First-principles data

- scandium copper selenide ScCuSe₂ (C2/m, no. 12): PBEsol bulk modulus 63 GPa